DFT results

Compound; Symmetry; Method; Result
monoclinic Zr2TiSnO8; P2; DFT (r2SCAN); "ρ_calc 5.60 g/cm³; signed distance to the hull of all other phases (positive above) 52 meV per atom; cohesive energy of the solid 6.62 eV/atom"
HfSb2; Pnnm; DFT (r2SCAN); "ρ_calc 9.61 g/cm³; cohesive energy of the solid 4.29 eV/atom; DOS at EF 0.163 per eV per atom"